{"compound": "ZB GaAs", "system": "hydrogen-for-arsenic substitution (H_As), charge state -2, H relaxed off-center, resembling an interstitial–vacancy pair, free-carrier scattering neglected", "method": "r²SCAN + T-matrix and Boltzmann transport", "remark": "this method missed its lab check on dopants that give free carriers; the defect's scattering is probably a little low; may not be converged in the phonon mesh; rough, as it's largely extrapolated to long waves; rough, as an atom is too loosely held to be harmonic", "phonon heat conductivity for 1 × 10²¹ defects per cubic centimeter at room temperature [W/(m K)]": 2.57}
{"compound": "amorphous multicomponent oxide with In, Ga and Zn cations in a mole ratio of 5:1:3", "system": "O atom (bonded to 2 In and 1 Zn at 1.90 to 2.08 Å), quenched sample no. 3, free of defects", "method": "r²SCAN with semicore states", "remark": "such values missed their lab check; a learned potential made the glass", "¹⁷O quadrupolar coupling constant C_Q [MHz]": 3.40}